We ran r²SCAN+rVV10 on amorphous Si0.63Y0.25Al0.12O1.815 (remark: a learned potential made the glass; this method failed its lab check; its conductivities tend to be low) and found that its κAF at 100 K is 0.408 W/m·K, its κAF at 150 K is 0.551 W/m·K, its κAF at 200 K is 0.650 W/m·K, its κAF at 250 K is 0.722 W/m·K, its κAF at 400 K is 0.848 W/m·K and its κAF at 500 K is 0.894 W/m·K.

We ran r²SCAN+rVV10 on amorphous Si0.58Ca0.16Ti0.15Al0.11O1.785 (remark: a learned potential made the glass; this method failed its lab check; its conductivities tend to be low) and found that its κAF at 600 K is 1.05 W/m·K.

When amorphous Si-H (10 at.% H, balance Si, density 2.199 g/cm³) is calculated with r²SCAN+rVV10 (remark: a learned potential made the glass; this method failed its lab check; its conductivities tend to be low), the κAF at 100 K is 0.400 W/m·K, the κAF at 150 K is 0.520 W/m·K, the κAF at 200 K is 0.588 W/m·K, the κAF at 250 K is 0.628 W/m·K, the κAF at 400 K is 0.681 W/m·K and the κAF at 500 K is 0.695 W/m·K.

When amorphous Ti56Ta25Bi19 oxide is calculated with r²SCAN+rVV10 (remark: a learned potential made the glass; this method failed its lab check; its conductivities tend to be low), the κAF at 100 K is 0.380 W/m·K, the κAF at 150 K is 0.542 W/m·K, the κAF at 200 K is 0.662 W/m·K, the κAF at 250 K is 0.750 W/m·K, the κAF at 400 K is 0.895 W/m·K and the κAF at 500 K is 0.942 W/m·K.